formula & symmetry & method & result \\
\hline
LaCuNb2O7Cl & P4/mmm & r2SCAN meta-GGA & n-type DOS effective mass 5.0 m₀; N$_{c}$ at 300 K 2.8e+20 per cm³; energy offset of the next same-spin conduction band 0.38 eV; effective mass of a hole (m*$_{h}$) 1.2 m₀; hole DOS mass m$_{dh}$ 3.2 m₀; effective density of states in the valence band at 300 K 1.4e+20 per cm³ \\
K4Ce3DyS8 & R-3m & r2SCAN+rVV10 & n-type DOS effective mass 0.62 m₀; N$_{c}$ at 300 K 1.2e+19 per cm³; energy offset of the next same-spin conduction band 0.03 eV; opposite-spin CB edge relative to the overall CB minimum 0.13 eV; hole DOS mass m$_{dh}$ 23 m₀; effective density of states in the valence band at 300 K 2.9e+21 per cm³ \\
C20H8N2S4 & P21 & r2SCAN+rVV10 & n-type DOS effective mass 4.8 m₀; N$_{c}$ at 300 K 2.7e+20 per cm³; splitting between the lowest and second-lowest conduction bands 0.06 eV; effective mass of a hole (m*$_{h}$) 11 m₀; hole DOS mass m$_{dh}$ 11 m₀; effective density of states in the valence band at 300 K 9.3e+20 per cm³ \\
CuN$_{3}$ & I4$_{1}$/amd, #141 & r2SCAN+rVV10 & n-type DOS effective mass 0.50 m₀; N$_{c}$ at 300 K 8.9e+18 per cm³; splitting between the lowest and second-lowest conduction bands 0.48 eV; effective mass of a hole (m*$_{h}$) 0.87 m₀; hole DOS mass m$_{dh}$ 1.4 m₀; effective density of states in the valence band at 300 K 4e+19 per cm³ \\
AlSiP & R3m, #160 & r2SCAN meta-GGA & n-type DOS effective mass 1.8 m₀; N$_{c}$ at 300 K 5.8e+19 per cm³; splitting between the lowest and second-lowest conduction bands 0.23 eV; effective mass of a hole (m*$_{h}$) 0.56 m₀; hole DOS mass m$_{dh}$ 1.1 m₀; effective density of states in the valence band at 300 K 2.7e+19 per cm³ \\
EuY$_{2}$TaO$_{7}$ & Cmcm, #63 & r2SCAN meta-GGA & n-type DOS effective mass 11 m₀; N$_{c}$ at 300 K 9e+20 per cm³; energy offset of the next same-spin conduction band 0.00 eV; opposite-spin CB edge relative to the overall CB minimum 3.10 eV; effective mass of a hole (m*$_{h}$) 2.8 m₀; hole DOS mass m$_{dh}$ 1.7 m₀ \\
BaCaGa$_{4}$O$_{8}$ & P-31m, #162 & r2SCAN meta-GGA & n-type DOS effective mass 0.36 m₀; N$_{c}$ at 300 K 5.4e+18 per cm³; splitting between the lowest and second-lowest conduction bands 2.29 eV; effective mass of a hole (m*$_{h}$) 5.5 m₀; hole DOS mass m$_{dh}$ 12 m₀; effective density of states in the valence band at 300 K 1.1e+21 per cm³ \\
Ba$_{4}$Te$_{2}$SeS & P2/m, #10 & r2SCAN+rVV10 & n-type DOS effective mass 0.92 m₀; N$_{c}$ at 300 K 2.2e+19 per cm³; splitting between the lowest and second-lowest conduction bands 0.01 eV; effective mass of a hole (m*$_{h}$) 0.82 m₀; hole DOS mass m$_{dh}$ 1.2 m₀; effective density of states in the valence band at 300 K 3.4e+19 per cm³ \\
CsNa$_{2}$VO$_{4}$ & I-42m, #121 & r2SCAN meta-GGA & n-type DOS effective mass 2.0 m₀; N$_{c}$ at 300 K 6.9e+19 per cm³; splitting between the lowest and second-lowest conduction bands 0.32 eV; effective mass of a hole (m*$_{h}$) 2.5 m₀; hole DOS mass m$_{dh}$ 11 m₀; effective density of states in the valence band at 300 K 9.2e+20 per cm³ \\
Sr$_{2}$CaUO$_{6}$ & P2$_{1}$/c, #14 & r2SCAN meta-GGA & n-type DOS effective mass 34 m₀; N$_{c}$ at 300 K 5e+21 per cm³; splitting between the lowest and second-lowest conduction bands 0.00 eV; effective mass of a hole (m*$_{h}$) 3.2 m₀; hole DOS mass m$_{dh}$ 4.4 m₀; effective density of states in the valence band at 300 K 2.3e+20 per cm³ \\
C$_{14}$H$_{10}$Cl$_{2}$N$_{2}$ & P2$_{1}$/c, #14 & r2SCAN+rVV10 & n-type DOS effective mass 6.6 m₀; N$_{c}$ at 300 K 4.2e+20 per cm³; splitting between the lowest and second-lowest conduction bands 0.00 eV; effective mass of a hole (m*$_{h}$) 7.6 m₀; hole DOS mass m$_{dh}$ 5.8 m₀; effective density of states in the valence band at 300 K 3.5e+20 per cm³ \\
C10H16N2S2 & C2/c & r2SCAN+rVV10 & n-type DOS effective mass 5.7 m₀; N$_{c}$ at 300 K 3.4e+20 per cm³; splitting between the lowest and second-lowest conduction bands 0.07 eV; effective mass of a hole (m*$_{h}$) 8.7 m₀; hole DOS mass m$_{dh}$ 10 m₀; effective density of states in the valence band at 300 K 8.5e+20 per cm³ \\
BaAuSeF & Cmme, #67 & r2SCAN meta-GGA & n-type DOS effective mass 0.94 m₀; N$_{c}$ at 300 K 2.3e+19 per cm³; splitting between the lowest and second-lowest conduction bands 0.51 eV; effective mass of a hole (m*$_{h}$) 0.46 m₀; hole DOS mass m$_{dh}$ 1.0 m₀; effective density of states in the valence band at 300 K 2.6e+19 per cm³ \\
C$_{3}$H$_{10}$Cl$_{2}$N$_{2}$O$_{4}$ & P-1, #2 & r2SCAN+rVV10 & n-type DOS effective mass 3.9 m₀; N$_{c}$ at 300 K 2e+20 per cm³; splitting between the lowest and second-lowest conduction bands 0.11 eV; effective mass of a hole (m*$_{h}$) 8.2 m₀; hole DOS mass m$_{dh}$ 6.1 m₀; effective density of states in the valence band at 300 K 3.8e+20 per cm³ \\
Sr2MgWN4 & Pmmn & r2SCAN meta-GGA & n-type DOS effective mass 1.8 m₀; N$_{c}$ at 300 K 6e+19 per cm³; splitting between the lowest and second-lowest conduction bands 0.59 eV; effective mass of a hole (m*$_{h}$) 2.3 m₀; hole DOS mass m$_{dh}$ 3.5 m₀; effective density of states in the valence band at 300 K 1.6e+20 per cm³ \\
Rb$_{4}$LaAc$_{3}$S$_{8}$ & R-3m, #166 & r2SCAN+rVV10 & n-type DOS effective mass 0.98 m₀; N$_{c}$ at 300 K 2.4e+19 per cm³; splitting between the lowest and second-lowest conduction bands 0.02 eV; effective mass of a hole (m*$_{h}$) 2.5 m₀; hole DOS mass m$_{dh}$ 5.5 m₀; effective density of states in the valence band at 300 K 3.3e+20 per cm³ \\